Within DFT (PBEsol), a neutral La vacancy in LaCu2O4 in I41/a (28-atom cell, from the pure elements) (remark: doubtful) is found to have a formation energy of 10.1 eV.

Within r2SCAN meta-GGA, tetragonal ScGeSb in P4/nmm, no. 129 (remark: doubtful) is found to have a density of states within about 0.4 eV of the Fermi level of 0.616 states/eV per atom.

Within HSE06 hybrid DFT, a neutral vacant Cr site in trigonal chromium selenide bromide (CrSeBr) in P3m1, no. 156 (cell size N_atoms = 27) (remark: doubtful) is found to have a calculated widest gap near the Fermi level of 0.471 eV, a calculated gap between filled and empty levels of 0.471 eV, a net spin moment of the cell of 21 μB and a largest spin moment on one atom of 3.212 μB.

A freestanding sheet of silicon ditelluride (SiTe₂) was studied in HSE06 hybrid DFT, where its electron affinity equals 3.4 eV.

The (110) surface of tetragonal ordered W₀.₅Mo₀.₅Ge₂ in P4/mmm, no. 123 (7.0-Å-thick slab) was studied in HSE06 hybrid DFT (remark: doubtful: it includes the strain energy of another functional's geometry), where its surface energy equals 2.0 J/m².

A Cd substitutional on Tl (site 2 of 2) in rhombohedral YTl₂InBr₆ in R3, no. 146 (1 out of 6) was studied in r2SCAN meta-GGA, where its substitution energy equals 1.5 eV.

Sn substituting for In in K2TlInO4 in P2/m (1 in 4) was studied in DFT (PBEsol), where its substitution energy equals -0.1 eV.

Within TM, the (010) surface of Cr2Ag2SbS6 in C2/m (16.1 Å film) (remark: doubtful: it includes the strain energy of another functional's geometry) is found to have a surface energy of 0.6 J/m².